Computed values

crystal & symmetry & method & remark & E$_{form}$ [eV atom⁻¹] \\
\hline
Ba4Cd4P4Br3Cl & R3m & r2SCAN+D3(BJ) & doubtful: it includes the strain energy of another functional's geometry & -1.3 \\
W$_{3}$ReSSe$_{7}$ & Pm & rVV10 & - & -0.4 \\
Pt6Ni2Al & C2/m & HSE & doubtful: it includes the strain energy of another functional's geometry & -0.5 \\
In7Te10 & R32 & vdW-DF2 & doubtful: it includes the strain energy of another functional's geometry & -0.3 \\